[DFT (PBEsol)] zincblende CdS, (110)-oriented surface, 4.2 Å thick film: E_surf = 0.4 J m⁻²
[DFT (PBE)] schafarzikite-type NiSb2O4, neutral Ni on the Sb site, 28-atom supercell (remark: not the ground state; doubtful): avg. 1NN radial relaxation around the defect (+ outward, − inward) = 0.010 Å, maximum host-atom displacement = 0.225 Å